DFT results

According to r2SCAN, LaMg12 (I4/mmm) has an imaginary part of the interband dielectric function averaged over 800–2500 nm of 62.8, an average 700–1350 nm optical absorption per particle volume for a small spherical nanoparticle in water of 2.4 μm² per μm³ and an average 400–700 nm optical absorption per particle volume for a small spherical nanoparticle in water of 10.7 μm² per μm³.
At the r2SCAN level, Sn₃Cu₂La₃ (Cmcm, orthorhombic) shows an imaginary part of the interband dielectric function averaged over 800–2500 nm of 25.3, an average 700–1350 nm optical absorption per particle volume for a small spherical nanoparticle in water of 5.0 μm² per μm³ and an average 400–700 nm optical absorption per particle volume for a small spherical nanoparticle in water of 14.2 μm² per μm³.
At the r2SCAN level, 312 MAX phase SnTi₃C₂ shows an imaginary part of the interband dielectric function averaged over 800–2500 nm of 29.9, an average 700–1350 nm optical absorption per particle volume for a small spherical nanoparticle in water of 5.4 μm² per μm³ and an average 400–700 nm optical absorption per particle volume for a small spherical nanoparticle in water of 12.4 μm² per μm³.
According to r2SCAN+rVV10, ordered Zr₀.₅Ti₀.₅Te₂ (P2/m, monoclinic) has an imaginary part of the interband dielectric function averaged over 800–2500 nm of 19.0, an average 700–1350 nm optical absorption per particle volume for a small spherical nanoparticle in water of 5.9 μm² per μm³ and an average 400–700 nm optical absorption per particle volume for a small spherical nanoparticle in water of 15.9 μm² per μm³.
According to r2SCAN, Ni₄Y₃B₄C₃ (I4/mmm, tetragonal) has an imaginary part of the interband dielectric function averaged over 800–2500 nm of 19.4, an average 700–1350 nm optical absorption per particle volume for a small spherical nanoparticle in water of 6.72 μm² per μm³ and an average 400–700 nm optical absorption per particle volume for a small spherical nanoparticle in water of 16.9 μm² per μm³.
At the r2SCAN level, Cu₉Mg₂Sr (P6₃/mmc, hexagonal) shows an imaginary part of the interband dielectric function averaged over 800–2500 nm of 53.6, an average 700–1350 nm optical absorption per particle volume for a small spherical nanoparticle in water of 2.3 μm² per μm³ and an average 400–700 nm optical absorption per particle volume for a small spherical nanoparticle in water of 23.0 μm² per μm³.
According to r2SCAN, Zr₈N₅ (P-4m2, tetragonal) has an imaginary part of the interband dielectric function averaged over 800–2500 nm of 39.2, an average 700–1350 nm optical absorption per particle volume for a small spherical nanoparticle in water of 4.9 μm² per μm³ and an average 400–700 nm optical absorption per particle volume for a small spherical nanoparticle in water of 20.4 μm² per μm³.
At the r2SCAN level, Sc5Hf5Ge6 (Amm2) shows an imaginary part of the interband dielectric function averaged over 800–2500 nm of 28.5, an average 700–1350 nm optical absorption per particle volume for a small spherical nanoparticle in water of 5.2 μm² per μm³ and an average 400–700 nm optical absorption per particle volume for a small spherical nanoparticle in water of 13.1 μm² per μm³.
According to r2SCAN, Ga₃PtSc₄ (Im-3m, cubic) has an imaginary part of the interband dielectric function averaged over 800–2500 nm of 39.2, an average 700–1350 nm optical absorption per particle volume for a small spherical nanoparticle in water of 5.7 μm² per μm³ and an average 400–700 nm optical absorption per particle volume for a small spherical nanoparticle in water of 15.0 μm² per μm³.
According to r2SCAN, Ti5Si4 (P41212) has an imaginary part of the interband dielectric function averaged over 800–2500 nm of 32.6, an average 700–1350 nm optical absorption per particle volume for a small spherical nanoparticle in water of 5.5 μm² per μm³ and an average 400–700 nm optical absorption per particle volume for a small spherical nanoparticle in water of 15.1 μm² per μm³.
At the r2SCAN level, HoRu3C (Pm-3m) shows an imaginary part of the interband dielectric function averaged over 800–2500 nm of 23.2, an average 700–1350 nm optical absorption per particle volume for a small spherical nanoparticle in water of 6.64 μm² per μm³ and an average 400–700 nm optical absorption per particle volume for a small spherical nanoparticle in water of 8.7 μm² per μm³.
According to r2SCAN, In₉Au₄Nd₁₁ (Cmmm, orthorhombic) has an imaginary part of the interband dielectric function averaged over 800–2500 nm of 34.5, an average 700–1350 nm optical absorption per particle volume for a small spherical nanoparticle in water of 4.88 μm² per μm³ and an average 400–700 nm optical absorption per particle volume for a small spherical nanoparticle in water of 14.2 μm² per μm³.
According to r2SCAN, Cu₂ZrSi₂ (I4/mmm, tetragonal) has an imaginary part of the interband dielectric function averaged over 800–2500 nm of 41.3, an average 700–1350 nm optical absorption per particle volume for a small spherical nanoparticle in water of 4.6 μm² per μm³ and an average 400–700 nm optical absorption per particle volume for a small spherical nanoparticle in water of 13.7 μm² per μm³.
At the r2SCAN level, Zr3O (R32) shows an imaginary part of the interband dielectric function averaged over 800–2500 nm of 34.7, an average 700–1350 nm optical absorption per particle volume for a small spherical nanoparticle in water of 4.6 μm² per μm³ and an average 400–700 nm optical absorption per particle volume for a small spherical nanoparticle in water of 13.3 μm² per μm³.
At the r2SCAN level, Sc₄GeS₂ (Cmcm, orthorhombic) shows an imaginary part of the interband dielectric function averaged over 800–2500 nm of 25.5, an average 700–1350 nm optical absorption per particle volume for a small spherical nanoparticle in water of 9.1 μm² per μm³ and an average 400–700 nm optical absorption per particle volume for a small spherical nanoparticle in water of 18.6 μm² per μm³.
At the r2SCAN level, La₂Te (R-3m, rhombohedral) shows an imaginary part of the interband dielectric function averaged over 800–2500 nm of 27.2, an average 700–1350 nm optical absorption per particle volume for a small spherical nanoparticle in water of 7.4 μm² per μm³ and an average 400–700 nm optical absorption per particle volume for a small spherical nanoparticle in water of 24.6 μm² per μm³.
At the r2SCAN level, Sn₂Y (Cmmm, orthorhombic) shows an imaginary part of the interband dielectric function averaged over 800–2500 nm of 41.3, an average 700–1350 nm optical absorption per particle volume for a small spherical nanoparticle in water of 5.0 μm² per μm³ and an average 400–700 nm optical absorption per particle volume for a small spherical nanoparticle in water of 13.5 μm² per μm³.
According to r2SCAN, Os₇Sc₄Ge₆ (Im-3m, cubic) has an imaginary part of the interband dielectric function averaged over 800–2500 nm of 24.1, an average 700–1350 nm optical absorption per particle volume for a small spherical nanoparticle in water of 5.1 μm² per μm³ and an average 400–700 nm optical absorption per particle volume for a small spherical nanoparticle in water of 10.2 μm² per μm³.
According to r2SCAN+rVV10, In₅Te₃ (Cmcm, orthorhombic) has an imaginary part of the interband dielectric function averaged over 800–2500 nm of 27.1, an average 700–1350 nm optical absorption per particle volume for a small spherical nanoparticle in water of 2.9 μm² per μm³ and an average 400–700 nm optical absorption per particle volume for a small spherical nanoparticle in water of 9.4 μm² per μm³.
At the r2SCAN level, IrZr (Cmcm, orthorhombic) shows an imaginary part of the interband dielectric function averaged over 800–2500 nm of 29.7, an average 700–1350 nm optical absorption per particle volume for a small spherical nanoparticle in water of 4.0 μm² per μm³ and an average 400–700 nm optical absorption per particle volume for a small spherical nanoparticle in water of 11.9 μm² per μm³.
At the r2SCAN level, RhNbGe (Pnma, orthorhombic) shows an imaginary part of the interband dielectric function averaged over 800–2500 nm of 43.1, an average 700–1350 nm optical absorption per particle volume for a small spherical nanoparticle in water of 3.3 μm² per μm³ and an average 400–700 nm optical absorption per particle volume for a small spherical nanoparticle in water of 11.5 μm² per μm³.
At the r2SCAN level, Fe2Co3 (I4/mmm) shows an imaginary part of the interband dielectric function averaged over 800–2500 nm of 19.9, an average 700–1350 nm optical absorption per particle volume for a small spherical nanoparticle in water of 6.0 μm² per μm³ and an average 400–700 nm optical absorption per particle volume for a small spherical nanoparticle in water of 13.6 μm² per μm³.
At the r2SCAN level, SnTi₃O (Pm-3m, cubic) shows an imaginary part of the interband dielectric function averaged over 800–2500 nm of 32.2, an average 700–1350 nm optical absorption per particle volume for a small spherical nanoparticle in water of 3.7 μm² per μm³ and an average 400–700 nm optical absorption per particle volume for a small spherical nanoparticle in water of 18.2 μm² per μm³.
According to r2SCAN, Zr2NbGe2 (P4/mbm) has an imaginary part of the interband dielectric function averaged over 800–2500 nm of 31.0, an average 700–1350 nm optical absorption per particle volume for a small spherical nanoparticle in water of 5.7 μm² per μm³ and an average 400–700 nm optical absorption per particle volume for a small spherical nanoparticle in water of 13.1 μm² per μm³.